* CdBe4Te5 (P-4m2): r2SCAN+rVV10 modulus of elasticity in shear 31 GPa, Young modulus 78 GPa
* Mn3Ta6O11 (P-3m1): r2SCAN+U modulus of elasticity in shear 82 GPa, Young modulus 216 GPa